DFT results

## Sc(cyclo[CCHCHCHCH]) adsorbed on Al/Sc-terminated Al3Sc(111) precovered with 6.9 Sc per nm², 1.16 nm² cell
rev-vdW-DF2 results
shortest interfacial Sc–Al bond, adsorbate Sc to surface Al: 2.77 angstrom
shortest Sc-Sc bond length at the adsorbate/surface interface: 3.20 angstrom
shortest interfacial C–Sc bond, adsorbate C to surface Sc: 2.30 angstrom
maximum Sc-C bond length within the adsorbate: 2.61 angstrom
longest carbon-carbon bond length in the adsorbate: 1.46 angstrom